Calculated properties

Crystal	Space group	System	Method	Remark	Result
single Au atom on unsupported 1H-phase TaS₂ monolayer with one substitutional O at an upper-face S site	-	-	RPBE on rev-vdW-DF2 geometries	not checked against measurements	barrier to pass through the sheet from where it lands (from above) 2.89 eV; barrier to pass through the sheet from where it lands (from below) 2.97 eV
NaAlGe	P4/nmm	r2SCAN structure	r²SCAN + Boltzmann transport with a constant mean free path	this method missed its lab check; so anisotropic that a polycrystal's value can lie far from the mean	ordinary weak-field Hall coefficient at 295 K (negative if electron-like) (field along a) 297 ×10⁻¹⁰ m³/C; ordinary weak-field Hall coefficient at 295 K (negative if electron-like) (field along c) -7.92 ×10⁻¹⁰ m³/C; ordinary weak-field Hall coefficient at 295 K (negative if electron-like) (averaged over directions) 195 ×10⁻¹⁰ m³/C
an isolated pair of neutral N and Ne atoms	-	lowest electronic state found, relative to the separate atoms	scalar-relativistic ωB97M-V	not checked against measurements	interaction energy (0.07 Å apart) 9171.3 eV; interaction energy (0.1 Å apart) 5468.3 eV; interaction energy (0.125 Å apart) 3837.4 eV; interaction energy (0.15 Å apart) 2818.5 eV; interaction energy (0.2 Å apart) 1684.7 eV; interaction energy (0.25 Å apart) 1113.7 eV
CHC adsorbed on the Rh(111) surface	-	-	optB88-vdW//rev-vdW-DF2	the same calculation in rev-vdW-DF2 missed its lab check	formation energy (against CH4(g) and H2(g)) 2.57 eV